[binary-encounter-Bethe (BEB) theory on G0W0 levels//ωB97X-D3(BJ)] gaseous Pt(OH)(Me-amd), name: (N,N'-dimethylacetamidinato)(hydroxo)platinum (remark: not checked against measurements): total cross section for ionization by electron impact at 50 eV = 24.3 Å², total cross section for ionization by electron impact at 70 eV = 25.7 Å², total cross section for ionization by electron impact at 100 eV = 25.2 Å², total cross section for ionization by electron impact at 200 eV = 20.3 Å², total cross section for ionization by electron impact at 500 eV = 12.1 Å², total cross section for ionization by electron impact at 1000 eV = 7.35 Å²
[binary-encounter-Bethe (BEB) theory on Hartree-Fock orbitals with an ωB97M-V threshold] gaseous PdCpH, name: (cyclopentadienyl)hydridopalladium (remark: not checked against measurements): total cross section for ionization by electron impact at 50 eV = 15.7 Å², total cross section for ionization by electron impact at 70 eV = 16.6 Å², total cross section for ionization by electron impact at 100 eV = 16.3 Å², total cross section for ionization by electron impact at 200 eV = 13.2 Å², total cross section for ionization by electron impact at 500 eV = 7.89 Å², total cross section for ionization by electron impact at 1000 eV = 4.83 Å²
[binary-encounter-Bethe (BEB) theory on G0W0 levels//ωB97X-D3(BJ)] gaseous CoCp(CO)(SMe2), name: carbonyl(cyclopentadienyl)(dimethyl sulfide)cobalt (remark: not checked against measurements; a ground state's spin is unsure): total cross section for ionization by electron impact at 50 eV = 28.0 Å², total cross section for ionization by electron impact at 70 eV = 30.0 Å², total cross section for ionization by electron impact at 100 eV = 29.8 Å², total cross section for ionization by electron impact at 200 eV = 24.6 Å², total cross section for ionization by electron impact at 500 eV = 15.0 Å², total cross section for ionization by electron impact at 1000 eV = 9.28 Å²
[binary-encounter-Bethe (BEB) theory on G0W0 levels//ωB97X-D3(BJ)] gaseous InMe(PH3), name: methyl(phosphine)indium (remark: not checked against measurements): total cross section for ionization by electron impact at 50 eV = 13.6 Å², total cross section for ionization by electron impact at 70 eV = 13.8 Å², total cross section for ionization by electron impact at 100 eV = 13.0 Å², total cross section for ionization by electron impact at 200 eV = 10.1 Å², total cross section for ionization by electron impact at 500 eV = 5.88 Å², total cross section for ionization by electron impact at 1000 eV = 3.57 Å²
[binary-encounter-Bethe (BEB) theory on G0W0 levels//ωB97X-D3(BJ)] gaseous Hf(NH2), name: amidohafnium (remark: not checked against measurements): total cross section for ionization by electron impact at 50 eV = 10.2 Å², total cross section for ionization by electron impact at 70 eV = 9.93 Å², total cross section for ionization by electron impact at 100 eV = 9.14 Å², total cross section for ionization by electron impact at 200 eV = 6.82 Å², total cross section for ionization by electron impact at 500 eV = 3.86 Å², total cross section for ionization by electron impact at 1000 eV = 2.31 Å²
[binary-encounter-Bethe (BEB) theory on Hartree-Fock orbitals with an ωB97M-V threshold] gaseous Cu(Me-amd)2, name: bis(N,N'-dimethylacetamidinato)copper (remark: not checked against measurements): total cross section for ionization by electron impact at 50 eV = 28.4 Å², total cross section for ionization by electron impact at 70 eV = 30.6 Å², total cross section for ionization by electron impact at 100 eV = 30.4 Å², total cross section for ionization by electron impact at 200 eV = 24.9 Å², total cross section for ionization by electron impact at 500 eV = 15.2 Å², total cross section for ionization by electron impact at 1000 eV = 9.35 Å²
[binary-encounter-Bethe (BEB) theory on G0W0 levels//ωB97X-D3(BJ)] gaseous Mo(CO)5(py), name: pentacarbonyl(pyridine)molybdenum (remark: not checked against measurements): total cross section for ionization by electron impact at 50 eV = 32.2 Å², total cross section for ionization by electron impact at 70 eV = 34.8 Å², total cross section for ionization by electron impact at 100 eV = 34.6 Å², total cross section for ionization by electron impact at 200 eV = 28.4 Å², total cross section for ionization by electron impact at 500 eV = 17.2 Å², total cross section for ionization by electron impact at 1000 eV = 10.5 Å²
[binary-encounter-Bethe (BEB) theory on G0W0 levels//ωB97X-D3(BJ)] gaseous TeMe(OtBu), name: (tert-butoxo)(methyl)tellurium (remark: not checked against measurements): total cross section for ionization by electron impact at 50 eV = 21.4 Å², total cross section for ionization by electron impact at 70 eV = 22.3 Å², total cross section for ionization by electron impact at 100 eV = 21.4 Å², total cross section for ionization by electron impact at 200 eV = 16.6 Å², total cross section for ionization by electron impact at 500 eV = 9.60 Å², total cross section for ionization by electron impact at 1000 eV = 5.78 Å²
[binary-encounter-Bethe (BEB) theory on G0W0 levels//ωB97X-D3(BJ)] gaseous Ti(NMe2)(OH)2, name: (dimethylamido)dihydroxotitanium (remark: not checked against measurements): total cross section for ionization by electron impact at 50 eV = 16.0 Å², total cross section for ionization by electron impact at 70 eV = 17.1 Å², total cross section for ionization by electron impact at 100 eV = 16.9 Å², total cross section for ionization by electron impact at 200 eV = 13.8 Å², total cross section for ionization by electron impact at 500 eV = 8.34 Å², total cross section for ionization by electron impact at 1000 eV = 5.11 Å²
[binary-encounter-Bethe (BEB) theory on G0W0 levels//ωB97X-D3(BJ)] gaseous Mo(EtCp)2H2, name: bis(ethylcyclopentadienyl)dihydridomolybdenum (remark: not checked against measurements): total cross section for ionization by electron impact at 50 eV = 43.1 Å², total cross section for ionization by electron impact at 70 eV = 44.8 Å², total cross section for ionization by electron impact at 100 eV = 42.9 Å², total cross section for ionization by electron impact at 200 eV = 33.4 Å², total cross section for ionization by electron impact at 500 eV = 19.3 Å², total cross section for ionization by electron impact at 1000 eV = 11.7 Å²
[binary-encounter-Bethe (BEB) theory on G0W0 levels//ωB97X-D3(BJ)] gaseous MoEt, name: ethylmolybdenum (remark: not checked against measurements): total cross section for ionization by electron impact at 50 eV = 13.8 Å², total cross section for ionization by electron impact at 70 eV = 14.0 Å², total cross section for ionization by electron impact at 100 eV = 13.3 Å², total cross section for ionization by electron impact at 200 eV = 10.2 Å², total cross section for ionization by electron impact at 500 eV = 5.87 Å², total cross section for ionization by electron impact at 1000 eV = 3.53 Å²